According to transition-state theory on HSE06-D3(BJ)//r²SCAN+rVV10, the ligand transfer O* + NbCl5 → O-NbCl4* + Cl*, which hands Cl to a top Al atom (originally bonded to 3 O) on amorphous Al2O3 with an unpassivated surface (1.11 nm² slab cell) (remark: not checked against measurements; a higher saddle may lie on the way; a ligand has nearly transferred in the adsorbed state; one patch of a glass that a learned potential made) has a log10 of the rate constant (s⁻¹) from the adsorbed state at 150 °C of 2.7, a log10 of the rate constant (s⁻¹) from the adsorbed state at 250 °C of 4.5 and a log10 of the rate constant (s⁻¹) from the adsorbed state at 350 °C of 5.7.
According to harmonic transition-state theory on rev-vdW-DF2, the step NH* → H* + N* on HfSi(210) (Si termination, axes b < c < a) (remark: this method missed its lab check on barriers) has a log10 of the rate constant of the forward reaction in s⁻¹ at 200 °C of -2.8, a log10 of the rate constant of the forward reaction in s⁻¹ at 300 °C of 0.0, a log10 of the rate constant of the forward reaction in s⁻¹ at 400 °C of 2.0 and a 300 °C reverse rate constant per site at unit coverages, log10(k/s⁻¹) of 2.4.
According to HSE06 on r²SCAN geometries, an O atom (neighbours Zn at 1.94 Å (which has 4 O), In at 2.08 Å (6 O), In at 2.21 Å (6 O), In at 2.28 Å (6 O); 2.69 Å from the defect) at interstitial H (charge -1; as H on metal; nearest metals In at 1.8 Å, Zn at 2.0 Å, Ga at 2.7 Å, In at 2.8 Å and Zn at 2.9 Å) in amorphous InGaZnO_x (In/Ga/Zn molar ratio 3/1/2) (remark: such values missed their lab check; a learned potential made the glass; usually not the lowest form at this charge; includes a lasting rearrangement of the glass; the sign means little, as η is near 1) has a ¹⁷O C_Q of -2.76 MHz and an EFG tensor asymmetry of 0.98.
According to r²SCAN with a full core hole, an O atom (of a hydroxyl; neighbours Zn at 2.14 Å (which has 5 O), In at 2.18 Å (5 O), In at 2.36 Å (6 O), In at 2.50 Å (6 O); H at 0.978 Å; 0.98 Å from the defect) at interstitial H (charge +1; as a hydroxyl; nearest metals In at 2.3 Å, In at 2.5 Å, In at 2.6 Å, Zn at 2.7 Å and In at 2.8 Å) in amorphous InGaZnO_x (In/Ga/Zn molar ratio 3/2/1) (1 eV smearing, energy calibration from the experimental ZnO peak position) (remark: such values missed their lab check; a learned potential made the glass) has a rising-edge energy at 0.25 Mb in the O K-edge absorption spectrum of 533.46 eV, an absorption-weighted mean photon energy ⟨E⟩ at the O K edge from 528 to 548 eV of 539.49 eV, a X-ray absorption peak energy Ep (O K edge, 1st of 3 peaks) of 537.9 eV, a hν at the 2nd of 3 O K-edge absorption maxima of 540.9 eV and a hν at O K-edge XAS peak 3 of 3 of 546.1 eV.
According to ωB97M-V//r²SCAN+rVV10, the reaction La(acnac)2* + Hacnac(g) → La(acnac)3* + H* (on O) (acnac = 4-iminopent-2-en-2-olate) at a top La atom (originally bonded to 6 O) on bare (0001) surface of hexagonal La2O3 (1.20 nm² slab cell) (remark: not checked against measurements; a state may be metastable; crowded by its periodic images) has a ligand-uptake reaction energy of -1.56 eV.
According to TASK, B on Si's site near the interface of SiO2 on Si(001) (model 3) (1.5 Å into the amorphous SiO2 from interface 2, at a site bonded to 4 O) (remark: one site in one model; shallow levels aren't counted) has a defect charge stable across the Si bandgap of -1 e.
At the DD-r²SCAN level, an Al-on-As antisite in aluminum arsenide (net magnetization 0 μB (q = +4), 1 μB (q = +3)) (remark: one charge is never the lowest (negative U)) shows a (4+/3+) defect level above the top of the valence band of 0.25 eV and a (4+/3+) defect level below the bottom of the conduction band of 2.10 eV.
According to DFT (LDA), ZnO in the flat-layer P6_3/mmc-type hexagonal structure (planarity imposed), with Na on 4.17% and In on 4.17% of cation sites (σ = 0, single SQS configuration, Zn44Na2In2O48) (remark: the same calculation in HSE06 missed its lab check) has a computed bandgap energy (counting any defect levels) of 0.85 eV.